First-principles data

compound, space group, functional, computed band gap [eV]
Sc₂IF₅, "P4/mmm, No. 123", DD-RSH-CAM with spin-orbit coupling, 5.63